With r2SCAN+rVV10, we obtain for monoclinic ordered Cs0.25Rb0.75CdCl3 (Pm, no. 6) a total magnetic moment per atom of 0.0 μB per atom.